Calculated properties

Crystal & Space group & Method & ε_s & experimental value \\
\hline
CsCl-type cesium bromide & - & revPBE & 14.7 & static permittivity 6.51 (298 K, at 2 MHz) \\
Ag2MoO4 & Fd-3m & PBE0 & 11.7 & static permittivity 8.08 (ceramic, microwave frequency, sintered at 450 °C) \\